Compound, Symmetry, Functional, Modulus of rigidity (G) [GPa], Tensile modulus [GPa]
Zr2Nb4Mn7, R-3m, GGA-PBEsol, 58, 159